Calculated properties

Task: estimate the HSE result for the (010) surface of CdHg2Zn2Se5 (Imm2) (4.2 Å film).
Answer: E_vac − E_CBM 3.69 eV

Q: What does TM give for a (110) surface slab of AgBSe2 (around 8 Å in thickness, indices relative to the ordered structure's axes, outermost Se exchanged for Te)?
A: The E_vac − E_CBM is 3.79 eV.

Task: estimate the HSE result for a (11-20)-oriented surface of trigonal InMnCsCl6 (P312, trigonal) (13.1 Å thick film).
Answer: E_vac − E_CBM 3.54 eV

Task: estimate the N12 result for a (11-20)-oriented surface of rhombohedral AlCdSbS (R3m, rhombohedral) (10.6 Å thick film).
Answer: E_vac − E_CBM 3.65 eV

Task: estimate the HSE12s result for a (11-20)-oriented surface of rhombohedral YbCsS2 (R-3m, rhombohedral) (5.9 Å thick film) (remark: 4f levels left out).
Answer: E_vac − E_CBM 1.71 eV

Q: What does HSE give for a (010)-oriented surface of orthorhombic CdS (cadmium sulfide) (Pmmn, orthorhombic) (12.7 Å thick film)?
A: The E_vac − E_CBM is 4.05 eV.
Experimentally, CdS (P63mc) has an electron affinity of 4.5 eV.

Q: What does TM give for the (11-20) surface of BiGaTeO6 (P312) (5.2 Å film)?
A: The E_vac − E_CBM is 4.64 eV.

Task: estimate the HISS+SOC result for a (010)-oriented surface of monoclinic HgAg2SiSe3Te (Cm, monoclinic) (12.5 Å thick film).
Answer: E_vac − E_CBM 4.45 eV